Calculated properties

We ran RPBE//rev-vdW-DF2 on the dissociation of Si3H8* into SiH3SiH2SiH2* and H* on the Si-terminated Mo3Si(110) surface precovered with 8.9 Si atoms/nm² (1.35 nm² cell) (remark: it binds differently on the clean surface) and found that its ΔETS relative to the clean surface (gas-phase reference for both) is 1.86 eV.

When the reaction Rh(EtCp)(cod)* + O* → Rh(cyclo[CH2CH2CHCHCH2CHCHCH])(EtCp)* + OH* on Rh(211) precovered with 7.9 O per nm² (1.78 nm² cell, cod: 1,5-cyclooctadiene) is calculated with r2SCAN+rVV10//rev-vdW-DF2 (remark: the same calculation in rev-vdW-DF2 missed its lab check on clean surfaces' barriers; the layer rearranges into a higher form than its reference, and a lower one may exist; the slab's lower magnetic state isn't used; it binds differently on the clean surface; the clean surface's cell may differ in width), the ΔETS relative to the clean surface (gas-phase reference for both) is 2.17 eV.